Ta$_{2}$ZrPtSe$_{8}$ (#5) was studied in DFT (LDA) (remark: doubtful: it includes the strain energy of another functional's geometry), where its energy of mixing from TaPtSe4 and TaZrSe4 in the C2/c structure equals 41.08 meV/atom.